First-principles data

At the HSE06 level, HfCoZn [Cmcm] (-0.75% uniaxial strain along [100]) shows a theoretical band gap of 0.00 eV.

According to M11, GeSi<sub>2</sub> [No. 119] ((001) in-plane biaxial strain of -3%) has a theoretical band gap of 4.51 eV.

According to HSE06, zircon-type BiVO<sub>4</sub> has a theoretical band gap of 3.86 eV.

At the rSCAN level, Hg<sub>3</sub>Be<sub>5</sub>S<sub>5</sub>Se<sub>3</sub> [No. 156] shows a theoretical band gap of 0.00 eV.

At the HSE06 level, orthorhombic YMn2SnSi [Cmcm, no. 63] shows a theoretical band gap of 0.00 eV.

At the TPSSh level, Zr<sub>2</sub>NiS<sub>4</sub> [No. 8] shows a theoretical band gap of 0.60 eV.

At the LDA level, HgCN<sub>2</sub> [No. 14] (ε_[001] = +1.2%, uniaxial) shows a theoretical band gap of 1.92 eV.

At the HSE06 level, Ba<sub>2</sub>CaNbS<sub>6</sub> [No. 12] shows a theoretical band gap of 0.00 eV.